Relaxed structures from a DFT study of P in place of N at the 180° domain wall on (10-10) in wurtzite AlN

They can include metastable forms and reference structures, such as a clean host or a free molecule. Learned potentials proposed many of the starting structures, and made any amorphous part.

The defect with the wall at one place (Al216N215P), relaxed in r2SCAN+rVV10:
432
Lattice="14.9181 0 0 0 12.4148 0 -0.0006 1.5534 24.2525" pbc="T T T"
N 2.723 2.243 0.945
N 7.693 2.243 0.941
Al 9.613 2.243 0.947
N 12.666 2.243 0.941
Al 14.586 2.243 0.949
N 2.724 5.346 0.945
N 7.693 5.346 0.941
Al 9.613 5.346 0.946
N 12.665 5.346 0.941
Al 14.585 5.345 0.949
N 2.723 8.451 0.944
Al 4.643 8.45 0.95
N 7.693 8.451 0.94
Al 9.613 8.451 0.946
N 12.666 8.451 0.94
Al 14.586 8.451 0.947
N 2.723 11.554 0.944
N 7.693 11.554 0.941
Al 9.613 11.554 0.946
N 12.666 11.554 0.941
Al 14.586 11.555 0.949
Al 4.642 2.243 0.951
Al 4.643 5.346 0.951
Al 4.642 11.554 0.95
N 0.251 0.691 1.813
Al 2.139 0.691 1.806
N 5.224 0.691 1.817
Al 7.111 0.691 1.804
N 10.195 0.691 1.813
Al 12.082 0.691 1.801
N 0.252 3.794 1.813
Al 2.139 3.794 1.806
N 5.224 3.794 1.817
Al 7.111 3.794 1.803
N 10.195 3.795 1.813
Al 12.082 3.794 1.801
N 0.253 6.899 1.808
Al 2.14 6.898 1.803
N 5.225 6.899 1.816
Al 7.111 6.899 1.802
N 10.194 6.899 1.811
Al 12.081 6.899 1.798
N 0.252 10.003 1.812
Al 2.14 10.003 1.805
N 5.224 10.002 1.817
Al 7.111 10.002 1.803
N 10.195 10.002 1.813
Al 12.083 10.002 1.8
N 2.728 0.691 3.604
Al 4.622 0.691 3.61
N 7.699 0.691 3.602
Al 9.594 0.691 3.606
N 12.672 0.691 3.599
Al 14.568 0.691 3.604
N 2.728 3.793 3.604
Al 4.622 3.794 3.61
N 7.699 3.794 3.602
Al 9.593 3.795 3.605
N 12.672 3.795 3.598
Al 14.568 3.794 3.603
N 2.73 6.899 3.601
Al 4.623 6.899 3.608
N 7.699 6.899 3.6
Al 9.592 6.899 3.603
N 12.672 6.899 3.593
Al 14.567 6.899 3.595
N 2.728 10.004 3.603
Al 4.622 10.003 3.609
N 7.699 10.003 3.601
Al 9.593 10.002 3.605
N 12.673 10.002 3.597
Al 14.568 10.003 3.603
N 0.24 2.242 4.492
Al 2.139 2.242 4.497
N 5.212 2.243 4.5
Al 7.11 2.243 4.495
N 10.184 2.243 4.494
Al 12.083 2.243 4.489
Al 2.141 5.347 4.493
N 5.213 5.347 4.497
Al 7.11 5.347 4.493
N 10.183 5.348 4.492
Al 12.082 5.348 4.484
N 0.242 5.35 4.481
N 0.242 8.447 4.481
Al 2.141 8.45 4.492
N 10.183 8.449 4.492
Al 12.082 8.449 4.484
N 5.213 8.45 4.497
Al 7.11 8.45 4.493
N 0.24 11.555 4.491
Al 2.139 11.555 4.497
N 5.211 11.554 4.5
Al 7.11 11.554 4.495
N 10.185 11.554 4.493
Al 12.083 11.554 4.489
N 2.722 2.241 6.292
Al 4.619 2.243 6.292
N 7.694 2.243 6.288
Al 9.591 2.244 6.284
N 12.669 2.245 6.281
Al 14.568 2.243 6.282
N 2.727 5.348 6.286
Al 4.623 5.348 6.29
N 7.694 5.348 6.286
Al 9.59 5.349 6.283
N 12.669 5.351 6.273
Al 14.567 5.355 6.265
N 2.727 8.449 6.286
Al 4.623 8.45 6.289
N 7.694 8.45 6.286
Al 9.59 8.448 6.283
N 12.669 8.446 6.273
Al 14.567 8.443 6.265
N 2.722 11.556 6.292
Al 4.619 11.555 6.292
N 7.694 11.554 6.287
Al 9.591 11.554 6.284
N 12.669 11.553 6.281
Al 14.568 11.555 6.282
N 0.243 3.809 7.147
N 0.243 9.989 7.147
N 0.233 0.691 7.181
Al 2.132 0.691 7.192
N 5.204 0.691 7.188
Al 7.1 0.691 7.18
N 10.181 0.691 7.174
Al 12.079 0.691 7.171
Al 2.14 3.797 7.181
N 5.208 3.795 7.184
Al 7.104 3.796 7.18
N 10.177 3.798 7.175
Al 12.073 3.802 7.161
N 0.238 6.899 7.17
Al 2.137 6.899 7.18
N 5.21 6.899 7.185
Al 7.106 6.899 7.181
N 10.18 6.899 7.179
Al 12.077 6.899 7.171
Al 2.14 10.001 7.181
N 5.208 10.002 7.184
Al 7.104 10.002 7.18
N 10.177 9.999 7.175
Al 12.073 9.996 7.161
N 12.662 3.809 8.948
Al 14.562 3.83 8.916
N 12.662 9.989 8.948
Al 14.562 9.967 8.916
N 2.718 0.691 8.991
Al 4.624 0.691 8.985
N 7.688 0.691 8.968
Al 9.578 0.691 8.962
N 12.656 0.691 8.969
Al 14.558 0.691 8.978
N 2.727 3.796 8.977
Al 4.625 3.796 8.979
N 7.69 3.801 8.972
Al 9.583 3.803 8.967
N 2.723 6.899 8.973
Al 4.622 6.899 8.979
N 7.695 6.899 8.972
Al 9.592 6.899 8.974
N 12.667 6.899 8.962
Al 14.565 6.899 8.959
N 2.727 10.001 8.977
Al 4.625 10.002 8.979
N 7.69 9.997 8.972
Al 9.583 9.995 8.967
N 0.233 2.293 9.8
Al 12.034 2.257 9.822
N 0.233 11.504 9.8
Al 12.034 11.54 9.822
Al 2.133 2.248 9.882
N 5.223 2.245 9.87
Al 7.117 2.244 9.865
N 10.152 2.246 9.85
Al 2.137 5.348 9.868
N 5.21 5.349 9.874
Al 7.102 5.35 9.865
N 10.178 5.348 9.87
N 0.233 5.355 9.861
Al 12.071 5.351 9.855
N 0.233 8.442 9.861
Al 2.137 8.45 9.868
N 5.21 8.449 9.874
Al 7.102 8.448 9.865
N 10.178 8.45 9.87
Al 12.071 8.446 9.855
Al 2.133 11.55 9.882
N 5.223 11.553 9.87
Al 7.117 11.554 9.865
N 10.152 11.551 9.85
Al 14.455 2.507 11.518
Al 14.455 11.29 11.518
N 12.591 2.321 11.599
N 12.591 11.477 11.599
N 7.713 2.238 11.663
Al 9.613 2.236 11.672
N 2.779 2.265 11.667
Al 4.656 2.263 11.669
Al 4.63 5.348 11.676
N 2.743 5.35 11.661
N 7.702 5.353 11.656
Al 9.583 5.354 11.67
N 12.67 5.362 11.65
Al 14.56 5.397 11.665
N 2.743 8.448 11.661
Al 4.63 8.45 11.676
N 7.702 8.445 11.656
Al 9.583 8.445 11.67
N 12.67 8.436 11.65
Al 14.56 8.401 11.665
N 2.779 11.533 11.667
Al 4.656 11.535 11.669
N 7.713 11.56 11.663
Al 9.613 11.562 11.672
Al 2.155 3.801 12.533
N 5.23 3.805 12.544
Al 7.149 3.797 12.535
Al 12.05 3.827 12.527
N 0.235 3.88 12.536
N 0.243 6.899 12.546
Al 2.163 6.899 12.535
N 5.206 6.899 12.544
Al 7.123 6.899 12.533
N 10.168 6.899 12.542
Al 12.082 6.899 12.53
N 0.235 9.918 12.536
Al 2.155 9.997 12.533
N 5.23 9.993 12.545
Al 7.149 10.001 12.535
Al 12.05 9.971 12.527
Al 7.127 13.107 12.537
N 10.222 13.106 12.525
Al 12.198 13.106 12.516
N 10.145 3.808 12.55
N 10.145 9.99 12.55
P 0.062 13.106 12.579
Al 2.341 13.106 12.592
N 5.19 13.106 12.551
Al 0.335 3.793 14.425
N 2.257 3.789 14.415
Al 5.33 3.804 14.421
N 7.246 3.798 14.415
Al 10.274 3.792 14.428
N 12.204 3.792 14.405
Al 0.337 6.899 14.424
N 2.258 6.899 14.414
Al 5.31 6.899 14.421
N 7.231 6.899 14.413
Al 10.28 6.899 14.422
N 12.201 6.899 14.407
Al 0.335 10.006 14.425
N 2.257 10.01 14.415
Al 5.33 9.995 14.421
N 7.246 10.001 14.415
Al 10.274 10.006 14.428
N 12.204 10.007 14.405
Al 5.311 13.107 14.436
N 7.228 13.107 14.414
Al 10.305 13.107 14.402
N 12.206 13.107 14.42
N 2.353 13.107 14.498
Al 0.452 13.107 14.718
Al 7.819 2.241 15.279
N 9.704 2.237 15.288
Al 12.798 2.24 15.282
Al 2.879 2.273 15.32
N 4.757 2.259 15.304
Al 2.839 5.347 15.278
N 4.729 5.348 15.291
Al 7.818 5.35 15.28
N 9.704 5.349 15.295
Al 12.785 5.346 15.274
N 14.674 5.349 15.296
Al 7.818 8.449 15.28
N 9.704 8.449 15.295
N 14.674 8.45 15.296
Al 2.839 8.451 15.278
N 4.729 8.451 15.291
Al 12.785 8.453 15.274
Al 2.879 11.525 15.32
N 4.757 11.539 15.304
Al 7.819 11.557 15.279
N 9.704 11.561 15.288
Al 12.798 11.559 15.282
N 14.691 2.283 15.388
N 14.691 11.516 15.388
Al 5.343 2.248 17.097
N 7.234 2.244 17.082
Al 10.305 2.241 17.082
N 12.199 2.245 17.084
N 2.261 2.252 17.11
N 2.252 5.347 17.081
Al 5.33 5.349 17.086
N 7.225 5.348 17.078
Al 10.303 5.348 17.086
N 12.198 5.348 17.076
Al 0.354 5.35 17.091
Al 0.354 8.449 17.091
Al 5.33 8.45 17.086
N 2.252 8.452 17.081
N 7.225 8.451 17.078
Al 10.303 8.45 17.086
N 12.198 8.451 17.076
N 2.261 11.547 17.11
Al 5.343 11.551 17.097
N 7.234 11.555 17.082
Al 10.305 11.557 17.082
N 12.199 11.554 17.084
Al 0.364 2.275 17.159
Al 0.364 11.524 17.159
Al 2.847 3.806 17.991
N 4.743 3.8 17.982
Al 7.816 3.797 17.972
N 9.713 3.796 17.974
Al 12.781 3.799 17.978
N 14.679 3.819 18.013
Al 2.838 6.899 17.974
N 4.737 6.899 17.977
Al 7.813 6.899 17.972
N 9.711 6.899 17.976
Al 12.785 6.899 17.971
N 14.683 6.899 17.981
Al 2.847 9.992 17.991
N 4.743 9.999 17.982
Al 7.816 10.002 17.973
N 9.713 10.003 17.974
Al 12.781 10 17.978
N 14.679 9.98 18.013
Al 2.849 13.107 17.989
N 4.746 13.107 17.979
Al 7.819 13.107 17.975
N 9.715 13.107 17.977
Al 12.786 13.107 17.976
N 14.691 13.107 18.001
Al 0.353 3.807 19.795
N 2.252 3.8 19.78
Al 5.329 3.798 19.775
N 7.226 3.796 19.767
Al 10.296 3.796 19.77
N 12.194 3.797 19.771
Al 0.35 6.899 19.775
N 2.25 6.9 19.77
Al 5.325 6.899 19.77
N 7.223 6.9 19.765
Al 10.297 6.899 19.769
N 12.195 6.899 19.766
Al 0.353 9.993 19.795
N 2.252 9.999 19.78
Al 5.328 10.001 19.775
N 7.226 10.003 19.767
Al 10.296 10.004 19.77
N 12.194 10.002 19.771
Al 0.355 13.107 19.792
N 2.254 13.107 19.78
Al 5.329 13.107 19.774
N 7.226 13.107 19.768
Al 10.299 13.107 19.77
N 12.198 13.107 19.77
Al 2.844 2.246 20.665
N 4.739 2.245 20.665
Al 7.816 2.244 20.656
N 9.709 2.244 20.662
Al 12.786 2.245 20.659
N 14.682 2.247 20.674
N 4.737 5.349 20.666
Al 7.814 5.348 20.656
N 9.708 5.348 20.662
Al 12.785 5.349 20.659
Al 2.843 5.351 20.664
N 14.679 5.355 20.677
Al 2.843 8.448 20.664
N 4.737 8.45 20.666
Al 12.785 8.45 20.659
N 14.68 8.444 20.677
Al 7.814 8.451 20.656
N 9.708 8.451 20.662
Al 2.844 11.553 20.665
N 4.739 11.554 20.665
Al 7.816 11.555 20.656
N 9.709 11.556 20.662
Al 12.786 11.554 20.659
N 14.682 11.552 20.673
N 7.213 2.244 22.449
N 7.213 5.348 22.449
N 7.213 8.451 22.449
N 7.213 11.555 22.449
Al 0.353 2.245 22.469
N 2.241 2.245 22.456
Al 5.327 2.244 22.464
Al 10.297 2.244 22.46
N 12.185 2.245 22.451
N 2.241 5.349 22.456
Al 5.326 5.348 22.464
Al 10.296 5.348 22.46
N 12.184 5.348 22.451
Al 0.353 5.351 22.47
Al 0.353 8.448 22.47
N 2.241 8.45 22.456
Al 5.326 8.451 22.464
Al 10.296 8.451 22.46
N 12.184 8.451 22.451
Al 0.354 11.555 22.469
N 2.241 11.555 22.456
Al 5.327 11.555 22.463
Al 10.297 11.555 22.46
N 12.185 11.555 22.451
Al 2.824 3.797 23.321
N 4.744 3.796 23.326
Al 7.795 3.796 23.316
N 9.714 3.796 23.322
Al 12.767 3.797 23.317
N 14.687 3.797 23.326
Al 2.825 6.899 23.322
N 4.744 6.9 23.326
Al 7.795 6.9 23.316
N 9.714 6.9 23.322
Al 12.767 6.899 23.317
N 14.686 6.899 23.329
Al 2.824 10.003 23.32
N 4.744 10.003 23.325
Al 7.795 10.004 23.315
N 9.714 10.004 23.322
Al 12.767 10.003 23.316
N 14.687 10.003 23.325
Al 2.824 13.107 23.321
N 4.744 13.107 23.325
Al 7.795 13.107 23.316
N 9.714 13.107 23.322
Al 12.767 13.107 23.317
N 14.688 13.107 23.326

The defect with the wall at one place (Al216N215P), relaxed in r2SCAN+rVV10:
432
Lattice="14.9181 0 0 0 12.4148 0 -0.0006 1.5534 24.2525" pbc="T T T"
N 2.723 2.243 0.942
Al 4.642 2.243 0.949
N 7.694 2.243 0.943
Al 9.613 2.243 0.948
N 12.667 2.243 0.942
Al 14.587 2.242 0.948
N 2.723 5.346 0.943
Al 4.642 5.346 0.949
N 7.694 5.346 0.943
Al 9.613 5.346 0.948
N 12.666 5.346 0.942
Al 14.586 5.345 0.948
N 2.723 8.451 0.942
Al 4.642 8.45 0.948
N 7.694 8.45 0.942
Al 9.613 8.45 0.947
N 12.667 8.451 0.941
Al 14.587 8.451 0.946
N 2.723 11.554 0.942
Al 4.642 11.554 0.948
N 7.694 11.554 0.942
Al 9.614 11.554 0.948
N 12.667 11.554 0.942
Al 14.587 11.554 0.948
N 0.253 0.691 1.813
Al 2.14 0.691 1.804
N 5.225 0.691 1.815
Al 7.112 0.691 1.805
N 10.197 0.691 1.814
Al 12.085 0.691 1.803
N 0.253 3.794 1.813
Al 2.14 3.794 1.804
N 5.225 3.794 1.815
Al 7.112 3.794 1.804
N 10.197 3.794 1.815
Al 12.084 3.794 1.803
N 0.254 6.899 1.807
Al 2.141 6.898 1.801
N 5.225 6.898 1.813
Al 7.112 6.898 1.803
N 10.196 6.898 1.813
Al 12.083 6.898 1.8
N 0.253 10.002 1.812
Al 2.141 10.002 1.803
N 5.225 10.002 1.815
Al 7.112 10.002 1.804
N 10.197 10.002 1.814
Al 12.085 10.002 1.802
N 2.731 0.691 3.602
Al 4.625 0.691 3.608
N 7.703 0.691 3.603
Al 9.598 0.691 3.607
N 12.676 0.691 3.6
Al 14.571 0.691 3.604
N 2.731 3.794 3.602
Al 4.625 3.794 3.608
N 7.703 3.794 3.602
Al 9.597 3.794 3.607
N 12.676 3.794 3.6
Al 14.571 3.794 3.604
N 2.732 6.898 3.598
Al 4.626 6.898 3.606
N 7.703 6.898 3.601
Al 9.597 6.898 3.605
N 12.675 6.898 3.596
Al 14.57 6.899 3.595
N 2.731 10.003 3.601
Al 4.625 10.002 3.607
N 7.703 10.002 3.602
Al 9.597 10.002 3.606
N 12.676 10.002 3.599
Al 14.571 10.003 3.603
N 0.244 2.242 4.492
Al 2.143 2.242 4.495
N 5.216 2.243 4.497
Al 7.115 2.243 4.495
N 10.19 2.243 4.495
Al 12.088 2.243 4.492
N 0.246 5.35 4.482
Al 2.144 5.348 4.491
N 5.217 5.347 4.495
Al 7.115 5.347 4.494
N 10.188 5.347 4.494
Al 12.086 5.348 4.488
N 0.246 8.447 4.482
Al 2.144 8.449 4.49
N 5.217 8.45 4.495
Al 7.115 8.45 4.493
N 10.188 8.45 4.494
Al 12.086 8.449 4.487
N 0.244 11.555 4.492
Al 2.143 11.555 4.495
N 5.216 11.554 4.497
Al 7.115 11.554 4.495
N 10.19 11.554 4.495
Al 12.088 11.554 4.492
N 2.729 2.242 6.289
Al 4.626 2.243 6.289
N 7.702 2.243 6.288
Al 9.599 2.243 6.286
N 12.676 2.244 6.285
Al 14.575 2.243 6.283
N 2.732 5.349 6.282
Al 4.628 5.348 6.287
N 7.702 5.348 6.286
Al 9.597 5.348 6.285
N 12.674 5.35 6.278
Al 14.572 5.354 6.267
N 2.732 8.448 6.282
Al 4.628 8.449 6.287
N 7.702 8.449 6.286
Al 9.597 8.449 6.285
N 12.674 8.447 6.278
Al 14.572 8.443 6.267
N 2.729 11.555 6.289
Al 4.626 11.554 6.289
N 7.702 11.554 6.287
Al 9.599 11.554 6.286
N 12.676 11.553 6.285
Al 14.575 11.554 6.283
N 0.241 0.691 7.182
Al 2.14 0.691 7.189
N 5.214 0.691 7.183
Al 7.11 0.691 7.18
N 10.191 0.691 7.178
Al 12.089 0.691 7.177
N 0.247 3.808 7.15
Al 2.145 3.798 7.178
N 5.217 3.796 7.179
Al 7.113 3.796 7.18
N 10.186 3.797 7.178
Al 12.082 3.8 7.17
N 0.244 6.899 7.17
Al 2.143 6.899 7.179
N 5.216 6.899 7.184
Al 7.113 6.899 7.182
N 10.187 6.899 7.181
Al 12.084 6.899 7.176
N 0.247 9.989 7.15
Al 2.145 9.999 7.178
N 5.217 10.001 7.179
Al 7.113 10.001 7.18
N 10.186 10 7.178
Al 12.082 9.998 7.17
Al 14.569 3.827 8.923
Al 14.569 9.971 8.923
N 2.73 0.691 8.985
Al 4.635 0.691 8.978
N 7.705 0.691 8.967
Al 9.593 0.691 8.964
N 12.667 0.691 8.976
Al 14.571 0.691 8.98
N 2.735 3.8 8.969
Al 4.632 3.797 8.972
N 7.703 3.803 8.971
Al 9.594 3.802 8.969
N 12.669 3.804 8.96
N 2.73 6.899 8.972
Al 4.627 6.899 8.976
N 7.702 6.899 8.973
Al 9.597 6.899 8.973
N 12.673 6.899 8.967
Al 14.571 6.899 8.959
N 2.735 9.997 8.969
Al 4.632 10 8.972
N 7.703 9.995 8.971
Al 9.594 9.995 8.969
N 12.669 9.993 8.96
N 0.243 2.292 9.804
Al 12.052 2.252 9.843
N 0.243 11.505 9.804
Al 12.052 11.546 9.843
N 5.244 2.246 9.855
Al 7.134 2.245 9.863
N 10.165 2.245 9.86
Al 2.148 2.251 9.876
Al 2.145 5.348 9.87
N 5.217 5.348 9.873
Al 7.112 5.349 9.87
N 10.186 5.349 9.871
N 0.24 5.356 9.862
Al 12.081 5.351 9.865
N 0.24 8.442 9.862
Al 2.145 8.449 9.87
N 5.217 8.45 9.873
Al 7.112 8.448 9.87
N 10.186 8.449 9.871
Al 12.081 8.446 9.865
Al 2.148 11.546 9.876
N 5.244 11.551 9.855
Al 7.134 11.553 9.863
N 10.165 11.552 9.86
Al 14.475 2.464 11.536
Al 14.475 11.334 11.536
N 2.823 2.288 11.64
Al 4.696 2.279 11.649
N 12.604 2.294 11.633
N 2.823 11.509 11.64
Al 4.696 11.519 11.649
N 12.604 11.504 11.633
N 7.705 2.243 11.667
Al 9.613 2.24 11.67
N 2.736 5.351 11.663
Al 4.633 5.35 11.669
N 7.702 5.354 11.661
Al 9.594 5.354 11.664
N 12.668 5.357 11.659
Al 14.569 5.39 11.659
N 2.736 8.447 11.663
Al 4.633 8.448 11.669
N 7.702 8.444 11.661
Al 9.594 8.444 11.664
N 12.668 8.441 11.659
Al 14.569 8.408 11.659
N 7.705 11.555 11.667
Al 9.613 11.558 11.67
Al 2.144 3.793 12.551
N 5.243 3.812 12.573
Al 7.13 3.804 12.562
N 10.164 3.806 12.57
Al 12.048 3.82 12.561
N 0.242 3.87 12.556
N 0.249 6.899 12.569
Al 2.144 6.899 12.557
N 5.215 6.899 12.568
Al 7.108 6.899 12.559
N 10.183 6.899 12.566
Al 12.075 6.899 12.559
N 0.242 9.928 12.556
Al 2.144 10.005 12.551
N 5.243 9.985 12.573
Al 7.13 9.994 12.562
N 10.164 9.992 12.57
Al 12.048 9.977 12.561
P 0.266 13.106 12.59
Al 2.483 13.106 12.564
N 5.205 13.106 12.567
Al 7.117 13.106 12.561
N 10.214 13.106 12.566
Al 12.14 13.106 12.557
N 12.67 3.793 14.348
N 12.683 6.899 14.35
N 12.67 10.005 14.348
N 2.733 3.784 14.353
Al 4.63 3.794 14.366
N 7.712 3.806 14.358
Al 9.589 3.808 14.372
Al 14.565 3.791 14.363
N 2.731 6.899 14.355
Al 4.619 6.899 14.366
N 7.708 6.899 14.354
Al 9.596 6.899 14.368
Al 14.574 6.899 14.367
N 2.733 10.014 14.353
Al 4.63 10.004 14.366
N 7.712 9.992 14.358
Al 9.589 9.99 14.372
Al 14.565 10.008 14.363
N 2.826 13.106 14.42
Al 4.69 13.106 14.412
N 7.714 13.106 14.353
Al 9.609 13.106 14.363
N 12.602 13.106 14.419
Al 14.456 13.106 14.659
Al 2.149 2.235 15.238
N 5.243 2.26 15.239
Al 7.155 2.252 15.233
N 10.146 2.255 15.246
Al 12.052 2.267 15.24
N 0.228 5.345 15.234
Al 2.149 5.342 15.222
N 5.201 5.349 15.233
Al 7.12 5.351 15.225
N 10.183 5.352 15.234
Al 12.103 5.351 15.226
N 5.201 8.449 15.233
Al 7.12 8.447 15.225
N 10.183 8.446 15.234
Al 12.103 8.447 15.226
N 0.228 8.453 15.234
Al 2.149 8.456 15.222
N 5.243 11.538 15.239
Al 7.155 11.546 15.233
N 10.146 11.543 15.246
Al 12.052 11.532 15.24
Al 2.149 11.563 15.238
N 0.22 2.281 15.319
N 0.22 11.517 15.319
N 2.269 2.244 17.123
Al 5.323 2.249 17.115
N 7.243 2.245 17.113
Al 10.262 2.247 17.126
N 12.184 2.249 17.115
Al 0.333 5.347 17.113
N 2.254 5.345 17.102
Al 5.305 5.349 17.111
N 7.225 5.349 17.103
Al 10.282 5.35 17.112
N 12.202 5.348 17.104
Al 5.305 8.449 17.111
N 7.225 8.449 17.103
Al 10.282 8.449 17.112
Al 0.333 8.452 17.113
N 2.254 8.454 17.102
N 12.202 8.451 17.104
Al 5.323 11.55 17.115
N 12.184 11.549 17.115
N 2.269 11.554 17.124
N 7.243 11.553 17.113
Al 10.262 11.552 17.126
Al 0.356 2.264 17.171
Al 0.356 11.534 17.172
Al 2.845 3.8 17.974
N 4.731 3.798 17.983
Al 7.81 3.802 17.973
N 9.695 3.804 17.987
Al 12.779 3.798 17.975
N 14.667 3.81 18.008
Al 2.833 6.899 17.965
N 4.721 6.899 17.98
Al 7.809 6.899 17.966
N 9.697 6.899 17.98
Al 12.785 6.899 17.969
N 14.671 6.899 17.981
Al 2.845 9.999 17.974
N 4.731 10.001 17.983
Al 7.81 9.996 17.973
N 9.695 9.994 17.987
Al 12.78 10.001 17.975
N 14.667 9.988 18.008
Al 2.854 13.107 17.976
N 4.741 13.107 17.979
Al 7.811 13.107 17.978
N 9.695 13.107 17.991
Al 12.773 13.107 17.972
N 14.667 13.107 17.994
Al 0.351 3.804 19.792
N 2.248 3.798 19.772
Al 5.324 3.797 19.778
N 7.219 3.797 19.771
Al 10.294 3.799 19.78
N 12.189 3.798 19.773
Al 0.349 6.899 19.777
N 2.245 6.899 19.766
Al 5.321 6.899 19.774
N 7.218 6.899 19.766
Al 10.294 6.899 19.776
N 12.191 6.899 19.767
Al 0.351 9.995 19.792
N 2.248 10.001 19.773
Al 5.324 10.002 19.778
N 7.219 10.002 19.771
Al 10.294 10 19.78
N 12.189 10.001 19.773
Al 0.35 13.107 19.788
N 2.248 13.107 19.772
Al 5.325 13.107 19.778
N 7.219 13.107 19.774
Al 10.295 13.107 19.782
N 12.19 13.107 19.773
Al 2.837 2.245 20.658
N 4.733 2.244 20.664
Al 7.809 2.245 20.658
N 9.704 2.245 20.666
Al 12.781 2.245 20.658
N 14.678 2.246 20.67
N 4.732 5.349 20.664
Al 7.808 5.349 20.657
N 9.703 5.35 20.666
Al 12.781 5.349 20.659
Al 2.837 5.35 20.658
N 14.676 5.353 20.672
Al 2.837 8.449 20.658
N 4.732 8.45 20.664
Al 7.808 8.449 20.657
N 9.703 8.449 20.666
Al 12.781 8.449 20.659
N 14.676 8.446 20.672
Al 2.837 11.554 20.658
N 4.733 11.555 20.663
Al 7.809 11.554 20.658
N 9.704 11.554 20.666
Al 12.781 11.554 20.658
N 14.678 11.553 20.669
Al 0.351 2.245 22.467
N 2.238 2.245 22.453
Al 5.323 2.244 22.463
N 7.21 2.245 22.452
Al 10.295 2.245 22.464
N 12.182 2.244 22.452
Al 0.351 5.35 22.467
N 2.238 5.348 22.452
Al 5.323 5.348 22.463
N 7.21 5.348 22.451
Al 10.295 5.348 22.464
N 12.182 5.348 22.452
Al 0.351 8.449 22.467
N 2.238 8.45 22.452
Al 5.323 8.451 22.463
N 7.21 8.451 22.451
Al 10.295 8.45 22.464
N 12.182 8.45 22.452
Al 0.351 11.555 22.466
N 2.238 11.555 22.452
Al 5.323 11.555 22.463
N 7.21 11.555 22.452
Al 10.295 11.555 22.464
N 12.182 11.555 22.452
Al 2.822 3.796 23.318
N 4.741 3.796 23.324
Al 7.793 3.796 23.318
N 9.713 3.796 23.324
Al 12.766 3.796 23.317
N 14.686 3.797 23.325
Al 2.822 6.899 23.319
N 4.741 6.899 23.324
Al 7.793 6.899 23.318
N 9.712 6.899 23.325
Al 12.766 6.899 23.318
N 14.685 6.899 23.327
Al 2.822 10.003 23.317
N 4.741 10.003 23.323
Al 7.793 10.003 23.317
N 9.713 10.003 23.323
Al 12.766 10.003 23.317
N 14.686 10.003 23.323
Al 2.822 13.107 23.318
N 4.741 13.107 23.323
Al 7.793 13.107 23.318
N 9.713 13.107 23.324
Al 12.766 13.107 23.317
N 14.686 13.107 23.324
